Calculated properties

Q: What does r2SCAN+U give for Yb6Ni3Al7O24 [C2/c]?
A: The calculated smallest direct band-gap energy Eg,dir is 0.86 eV.

Task: estimate the r2SCAN+U result for MgThO3 [#62] (nonmagnetic calculation).
Answer: calculated smallest direct band-gap energy Eg,dir 5.42 eV

Q: What does DFT-HSE06 give for W3TeSe5 [C2/m]?
A: The calculated smallest direct band-gap energy Eg,dir is 1.67 eV.

Task: estimate the r2SCAN+rVV10 result for Ni(SCN)2 [#12].
Answer: calculated smallest direct band-gap energy Eg,dir 1.77 eV

Q: What does DFT-HSE06 give for Tl2HfSe3 [P21/m]?
A: The calculated smallest direct band-gap energy Eg,dir is 1.09 eV.

Task: estimate the DFT-r2SCAN result for Cs2CaPdF6 [#139].
Answer: calculated smallest direct band-gap energy Eg,dir 1.93 eV

Q: What does DFT-HSE06 give for Ba2NiTcO6 [#225]?
A: The calculated smallest direct band-gap energy Eg,dir is 1.20 eV and the mass density is 6.79 g/cm^3.

Q: What does DFT-HSE06 give for SrSm2Al2O7 [I4/mmm] (remark: 4f levels left out)?
A: The calculated smallest direct band-gap energy Eg,dir is 5.42 eV.